crystal	symmetry	system	method	signed HSE06+SOC energy gap of the underlying bands (negative = overlap) [eV]
CsNaTiO₃	Cmcm, orthorhombic	-	r2SCAN's bands fitted to HSE06's (with spin-orbit coupling)	5.15
Ga4SnSb2Se	I-4	temperature: 600, bands: hse06, doping: 19	r2SCAN's bands fitted to HSE06's (with spin-orbit coupling)	0.36